Calculated properties

Within r²SCAN, the P21/c monoclinic phase of HfO2 with Gd dopants at 6.25% of cation sites and charge-neutralizing O vacancies at 1.56% of sites (clamped to the polar phase's (111) plane at -2% biaxial strain, in its own lowest orientation, one quasi-random Hf30Gd2O63 cell) (remark: not checked against measurements; the monoclinic phase is strongly distorted) is found to have an energy referenced to the polar Pca21 film of -11.1 meV per formula unit.
Within HSE06 on r2SCAN+rVV10 geometries, tetragonal (P42/nmc) Hf0.5Zr0.5O2 with Gd on 12.5% of the cation sites and compensating vacancies on 3.12% of the O sites (clamped to the polar phase's (001) plane at -2% biaxial strain, in its own lowest orientation, one quasi-random Hf14Zr14Gd4O62 cell) (remark: the same calculation in r2SCAN+rVV10 missed its lab check; the tetragonal cell is distorted, and is tetragonal only on average; nearer to cubic than to tetragonal) is found to have an energy referenced to the polar Pca21 film of -31.9 meV per formula unit.
Hf0.5Zr0.5O2:Ti (12.5 cat%) in the monoclinic P21/c phase (clamped to the polar phase's (111) plane at +2% biaxial strain, in its own lowest orientation, one quasi-random Hf14Zr14Ti4O64 cell) was studied in r²SCAN (remark: not checked against measurements), where its energy referenced to the polar Pca21 film equals -14.4 meV per formula unit.
antipolar orthorhombic (Pbca) Hf0.5Zr0.5O2 with Sc on 12.5% of the cation sites and compensating vacancies on 3.12% of the O sites (clamped to the polar phase's (111) plane at -2% biaxial strain, in its own lowest orientation, one quasi-random Hf14Zr14Sc4O62 cell) was studied in PBEsol (remark: not checked against measurements; the polar phase is strongly distorted), where its energy referenced to the polar Pca21 film equals 1.7 meV per formula unit.
antipolar orthorhombic (Pbca) HfO2 with Y on 6.25% of the cation sites and compensating vacancies on 1.56% of the O sites (clamped to the polar phase's (111) plane at +3% biaxial strain, in its own lowest orientation, one quasi-random Hf30Y2O63 cell) was studied in HSE06 on r2SCAN+rVV10 geometries (remark: not checked against measurements), where its energy referenced to the polar Pca21 film equals 0.2 meV per formula unit.
the P21/c monoclinic phase of ZrO2 with La dopants at 6.25% of cation sites and charge-neutralizing O vacancies at 1.56% of sites (clamped to the polar phase's (001) plane at -3% biaxial strain, in its own lowest orientation, one quasi-random Zr30La2O63 cell) was studied in PBEsol (remark: not checked against measurements), where its energy referenced to the polar Pca21 film equals -13.1 meV per formula unit.
Within PBEsol, the P21/c monoclinic phase of HfO2 with Gd dopants at 12.5% of cation sites and charge-neutralizing O vacancies at 3.12% of sites (clamped to the polar phase's (001) plane at -2% biaxial strain, in its own lowest orientation, one quasi-random Hf28Gd4O62 cell) (remark: not checked against measurements) is found to have an energy referenced to the polar Pca21 film of -14.4 meV per formula unit.
Within r2SCAN+rVV10, HfO2:Ca (Pca2₁, 6.25% cation-site substitution, 3.12% of O sites vacant for charge balance) (clamped to the polar phase's (111) plane at +2% biaxial strain, in its own lowest orientation, one quasi-random Hf30Ca2O62 cell) (remark: not checked against measurements) is found to have an energy referenced to the polar Pca21 film of 0.0 meV per formula unit.
m-Hf0.5Zr0.5O2 (P21/c) (clamped to the polar phase's (101) plane at +2% biaxial strain, in its own lowest orientation, one quasi-random Hf16Zr16O64 cell) was studied in PBEsol (remark: not checked against measurements), where its energy referenced to the polar Pca21 film equals 10.8 meV per formula unit.
Within PBEsol, Hf0.5Zr0.5O2 in the tetragonal P42/nmc structure with Al replacing 12.5% of the cations, charge-balanced by vacancies on 3.12% of the O sites (clamped to the polar phase's (001) plane at 0% biaxial strain, in its own lowest orientation, one quasi-random Hf14Zr14Al4O62 cell) (remark: the same calculation in r2SCAN+rVV10 missed its lab check; a more distorted form of the stress-free polar phase is lower; the tetragonal cell is distorted, and is tetragonal only on average) is found to have an energy referenced to the polar Pca21 film of -45.8 meV per formula unit.
Within r2SCAN+rVV10, P42/nmc ZrO2 containing 3.12% uncompensated V_O per O site (clamped to the polar phase's (111) plane at -2% biaxial strain, in its own lowest orientation, Zr32O62 cell) (remark: this method missed its lab check) is found to have an energy referenced to the polar Pca21 film of 1.0 meV per formula unit.
Within r²SCAN, antipolar orthorhombic (Pbca) ZrO2 with N on 3.12% of the anion sites and compensating vacancies on 1.56% of the O sites (clamped to the polar phase's (111) plane at +2% biaxial strain, in its own lowest orientation, Zr32O61N2 cell) (remark: not checked against measurements) is found to have an energy referenced to the polar Pca21 film of 0.7 meV per formula unit.